With r²SCAN, we obtain for a HfRu/AlP(001) stack an interfacial energy of 1.21 J/m^2.